Simulation summary

| Formula | System | Functional | Remark | Lowest-formation-energy charge state across the whole amorphous InGa3Zn2O8 band gap [e] |
|---|---|---|---|---|
| substitutional aluminum (Al_Ga) near the interface in an amorphous Al2O3-on-InGa3Zn2O8 stack, both layers amorphous | d = 2.1 Å from interface 1 into a-InGa3Zn2O8, local coordination 4 × O | HSE06 | one site in one model; shallow levels aren't counted | 0.00 |
| substitutional silicon (Si_Ga) near the interface in an amorphous HfO2-on-InGa3Zn2O8 stack, both layers amorphous | d = 0.6 Å from interface 2 into a-InGa3Zn2O8, local coordination 4 × O | r2SCAN | one site in one model; shallow levels aren't counted | 1 |